DFT results

DFT-PBEsol predicts that Pb3SeTe2 (space group P-3m1) has a volume of 31.7 Å³ per atom.

GW (G0W0@r²SCAN) gives SrGe3Te4 (space group Pm) (on the lattice of BaGe3Te4) an onset of strong absorption (10 per μm) of 1.531 eV, a reflectance at 589 nm of 43.13 %, a refractive index at 589 nm of 4.377, an extinction coefficient at 589 nm of 1.369, a refractive index at 193 nm of 1.137 and an extinction coefficient at 193 nm of 2.060.

MEAM (force field) gives tetragonal Co1 Pt7 (space group I4/mmm, tetragonal) (remark: not the ground state) a shear modulus (Hill average) of 70.25 GPa, a Young's modulus (Hill average) of 193.9 GPa, a Poisson's ratio (Hill average) of 0.380, a longitudinal speed of sound in a polycrystal of 4.250 km/s, a transverse speed of sound in a polycrystal of 1.869 km/s and an elastic Debye temperature of 256.4 K.

WC gives tetragonal Fe3 Ir1 (space group P4/mmm, tetragonal) (+3.6% biaxial strain in the (001) plane) a density of states within about 0.2 eV of the Fermi level of 0.848 states/eV per atom, a mean Fermi velocity of 3.076 10⁵ m/s, a spin polarisation near the Fermi level of -9.20 % and a largest spin moment on one atom of 2.740 μB.

DFT-PBEsol gives tetragonal Pu1 Se2 (space group P4/nmm, tetragonal) a density of states within about 0.2 eV of the Fermi level of 2.112 states/eV per atom, a spin polarisation near the Fermi level of 93.04 % and a largest spin moment on one atom of 4.783 μB.

HSE06+D3 predicts that rhombohedral N (space group R-3c, rhombohedral) (remark: doubtful: the pseudopotential, basis or grid may have caused an error) has a density of 1.106 g/cm³. When N2 (solid) is measured, the density is 1.026 g/cm³ (solid nitrogen, cryogenic).

DFT-HSE06 gives tetragonal Cu4 Sc1 Y1 Zr6 (space group I4mm, tetragonal) a density of states within about 0.4 eV of the Fermi level of 0.720 states/eV per atom.

DFT-r2SCAN gives HfTi2C (space group Cmmm) a density of states within about 0.2 eV of the Fermi level of 0.714 states/eV per atom and a mean Fermi velocity of 3.095 10⁵ m/s.